compound  symmetry  system  functional  remark  ΔE_sub [eV]
MgCd4Hg3S8  P3m1  substitutional Al impurity at the Hg site (AlHg) (site 3 of 3), on 1 of 9 sublattice sites  hybrid DFT (HSE06)  doubtful: it includes the strain energy of another functional's geometry  -1.5
SnGe2Si5  Pmm2  substitutional C impurity at the Ge site (CGe) (site 2 of 2), on 1 of 8 sublattice sites  DFT (r2SCAN)  -  1.8
HfZr4TiN6  Pm  substitutional B impurity at the N site (BN) (next to 2 Ti and 4 Zr), on 1 of 12 sublattice sites  r2SCAN+D3(BJ)  -  2.3
SnS2  I4_1/amd  substitutional Si impurity at the Sn site (SiSn), on 1 of 8 sublattice sites  LAK  doubtful: it includes the strain energy of another functional's geometry  0.2